BaSrAg₂P₂ (P3̄m1)
functional: r²SCAN+rVV10
B/G: 1.55
speed of sound (longitudinal): 4.47 km/s
shear sound velocity: 2.63 km/s
average acoustic velocity: 2.92 km/s
ΘD: 300 K
lower limit of lattice thermal conductivity: 0.65 W/m-K

Bi₃O₅ (P1̄)
functional: r2SCAN
B/G: 2.67
speed of sound (longitudinal): 3.45 km/s
shear sound velocity: 1.72 km/s
average acoustic velocity: 1.93 km/s
ΘD: 225 K
lower limit of lattice thermal conductivity: 0.59 W/m-K